{"compound": "Pb4SnSe5", "space_group": "I4/mmm, no. 139", "method": "DFT (LDA)", "formation energy [eV per atom]": -0.51}
{"compound": "In2AlP2Sb", "space_group": "P-3m1, no. 164", "method": "DFT-r2SCAN", "lattice constant a [Å]": 3.820, "lattice constant c [Å]": 10.20, "density [g/cm³]": 5.670, "mean distance to the nearest neighbour [Å]": 2.715, "shortest distance between two atoms [Å]": 2.593}
{"compound": "AgGaNBr(11-20) surface", "space_group": "R3m, no. 160", "system": "10.0 Å slab", "method": "optB86b-vdW", "ionization energy [eV]": 6.35}
{"compound": "Ga3AlAs2P2", "space_group": "Cm, no. 8", "method": "SevenNet-l3i5+D3(BJ) (machine-learned potential)", "volume [Å³ per atom]": 21.3}
{"compound": "Ru3IrO8", "space_group": "Cmmm", "system": "Cr substituting for Ru (site 2 of 2), 1 in 6", "method": "DFT-PBE", "density of states within about 0.4 eV of the Fermi level [states/eV per atom]": 0.564, "spin polarisation near the Fermi level [%]": 3.54, "net spin moment of the cell [μB]": 1.39, "largest spin moment on one atom [μB]": 2.139}
{"compound": "Ga4AlSb5", "space_group": "Cm", "system": "Si substituting for Sb (site 1 of 5), 1 in 15", "method": "DFT-r2SCAN", "lattice constant a [Å]": 14.33, "lattice constant b [Å]": 4.325, "lattice constant c [Å]": 10.55, "mean distance from the doped site to its 4 nearest neighbours [Å]": 2.433, "change in volume per atom [%]": -1.955}
{"compound": "mercury selenide", "space_group": "P3221, no. 154", "system": "P_Se defect, 1 of 12 replaced", "method": "DFT-PBE", "lattice constant a [Å]": 4.499, "mean distance from the doped site to its 2 nearest neighbours [Å]": 2.443, "change in volume per atom [%]": -5.304}
{"compound": "ordered Zn0.5Cd0.5Se", "space_group": "P-4m2, no. 115", "method": "PBE+D3(BJ)", "bulk modulus [GPa]": 30}
{"compound": "Hf2ZrSnO8", "space_group": "I-42m", "method": "revPBE", "electron effective mass [electron masses]": 0.91}
{"compound": "SiGe3N4O2", "space_group": "P1, no. 1", "system": "Va_Ge[0] defect (site 3 of 3), 30-atom supercell, referenced to the pure elements", "method": "DFT-PBEsol", "remark": "doubtful", "formation energy [eV]": 10.62}
{"compound": "chalcopyrite copper gallium diselenide(110) surface", "system": "5.9 Å slab", "method": "DFT (LDA)", "ionization energy [eV]": 5.50}
{"compound": "L10 NiFe(110) surface", "space_group": "P4/mmm, no. 123", "system": "7.1 Å slab", "method": "DFT-PBE", "mean distance to the nearest neighbour [Å]": 2.470, "distance between the film's outermost nuclei [Å]": 5.287, "shortest distance between two atoms [Å]": 2.462}
{"compound": "RuNiGe2", "space_group": "P21", "method": "DFT-r2SCAN", "remark": "doubtful", "density of states within about 0.2 eV of the Fermi level [states/eV per atom]": 0.177}
{"compound": "zinc-blende GeC", "space_group": "F-43m", "system": "P substituting for C, 6.25% P", "method": "HSEsol", "calculated widest gap near the Fermi level [eV]": 1.539, "calculated gap between filled and empty levels [eV]": 0.000}
{"compound": "bcc niobium(110) surface", "system": "18.5 Å slab", "method": "DFT-PBE", "density of states within about 0.2 eV of the Fermi level [states/eV per atom]": 1.375}
{"compound": "SnAsSe3", "space_group": "R-3, no. 148", "system": "ultrathin sheet, 1 layer thick", "method": "HSE06@PBE", "calculated band gap [eV]": 1.00}